AmCl₅ (P-1, #2) | r2SCAN+rVV10 | magnetic moment: 1.00 μ_B/atom
NbMnFeGa (F-43m, #216) | DFT (r2SCAN) | magnetic moment: 1.26 μ_B/atom
Rb₂HgMnCl₆ (Fm-3m, #225) | r2SCAN+U+rVV10 | magnetic moment: 0.00 μ_B/atom
YFeBC (P4/nmm, #129) | DFT (r2SCAN) | magnetic moment: 0.54 μ_B/atom
Ba3Ti2VO8 (P-3m1) | r2SCAN+U | magnetic moment: 0.00 μ_B/atom
Ta₆MoFe₅ (Cmmm, #65) | DFT (r2SCAN) | magnetic moment: 0.06 μ_B/atom
SrNbNiAs2 (I-4m2) | DFT (r2SCAN) | magnetic moment: 0.10 μ_B/atom
C₁₄H₂₀CoN₁₀O₈ (P-1, #2) | r2SCAN+rVV10 | magnetic moment: 0.06 μ_B/atom
La₄GaNTe (Cmcm, #63) | r2SCAN+rVV10 | magnetic moment: 0.08 μ_B/atom
Ni₂InSe₂S (Cc, #9) | DFT (r2SCAN) | magnetic moment: 0.00 μ_B/atom
LiAgUTe₃ (Cmcm, #63) | r2SCAN+rVV10 | magnetic moment: 0.00 μ_B/atom
K₄CrPu₃S₈ (R-3m, #166) | r2SCAN+rVV10 | magnetic moment: 1.12 μ_B/atom
K₂PuHfSe₄ (P2/m, #10) | r2SCAN+rVV10 | magnetic moment: 0.72 μ_B/atom
VFe2Pd5 (Pbam) | DFT (r2SCAN) | magnetic moment: 0.63 μ_B/atom
Sr₃EuN₂I₂ (P3m1, #156) | r2SCAN+rVV10 | magnetic moment: 0.88 μ_B/atom
VAs₂O₇ (P2₁, #4) | r2SCAN+U | magnetic moment: 0.00 μ_B/atom
Ba₃Lu₂O₇ (I4/mmm, #139) | DFT (r2SCAN) | magnetic moment: 0.17 μ_B/atom
UNiRuPt (Pmmm, #47) | DFT (r2SCAN) | magnetic moment: 0.09 μ_B/atom
Co₉Te₁₆ (P2/m, #10) | DFT (r2SCAN) | magnetic moment: 0.00 μ_B/atom
Ba₂(O₂)F₆ (P-1, #2) | DFT (r2SCAN) | magnetic moment: 0.00 μ_B/atom
Sc₂FeAu (P4/mmm, #123) | DFT (r2SCAN) | magnetic moment: 0.26 μ_B/atom
Y2Co3Al (R-3m) | DFT (r2SCAN) | magnetic moment: 0.66 μ_B/atom
Rb₂InNpBr₆ (P2₁/c, #14) | r2SCAN+U | magnetic moment: 0.40 μ_B/atom
Ag2U3S8 (C2/m) | r2SCAN+rVV10 | magnetic moment: 0.15 μ_B/atom
Zr3Fe3N (Fd-3m) | DFT (r2SCAN) | magnetic moment: 0.79 μ_B/atom
Gd2AgHg (Fm-3m) | DFT (r2SCAN) | magnetic moment: 0.00 μ_B/atom
Sc₅Rh₂ (C2/c, #15) | DFT (r2SCAN) | magnetic moment: 0.00 μ_B/atom
Mn₄GeC₂As (P-6m2, #187) | DFT (r2SCAN) | magnetic moment: 0.00 μ_B/atom
La2FeRu2 (Immm) | DFT (r2SCAN) | magnetic moment: 0.00 μ_B/atom
K₃UV₂Se₆ (C2/m, #12) | r2SCAN+rVV10 | magnetic moment: 0.58 μ_B/atom
Rb₂Zn₃BeF₁₂ (R-3m, #166) | DFT (r2SCAN) | magnetic moment: 0.11 μ_B/atom
ScMn2Pd8 (C2/m) | DFT (r2SCAN) | magnetic moment: 0.00 μ_B/atom